Calculated properties

## alpha-Al2O3 (R-3c), Rh on Al's site, charge +2, spin 1, about C1 symmetry, nucleus: O with 3 Al at 1.91 to 2.08 Å and 1 Rh at 1.94 Å, 1.94 Å from the atom with the most spin
PBEsol on HSE06 geometries results
isotropic hyperfine interaction with the oxygen-17 nucleus: -1.22 MHz
anisotropic ¹⁷O hyperfine coupling constant b (A∥ = a + 2b): -4.31 MHz
quadrupolar coupling constant χ of oxygen-17: -3.84 MHz
Voronoi atomic spin population ρ: 0.084 electrons